Crystal; Space group; Case; Method; Remark; Result
ordered Sr0.8Ca0.2O; I4/m; Cr at the Ca position; r2SCAN with HSE06 band edges; further charges may be stable; "(4+/3+) transition level above the valence band 0.45 eV; (4+/3+) transition level below the conduction band 4.44 eV; (3+/2+) triple donor level above the valence band 1.13 eV; (3+/2+) triple donor level below the conduction band 3.76 eV; (2+/+) double donor level above the valence band 1.72 eV; (2+/+) double donor level below the conduction band 3.17 eV"
B20 MnSi; P213; (111) surface, ending in Mn over 3 Si; DFT-r2SCAN; -; work function Φ 4.1 eV